Calculations on the (112̄0) face of ThBaSb₂ [No. 166] (4.6 Å slab) with DFT-r2SCAN yield an electron affinity of 2.76 eV.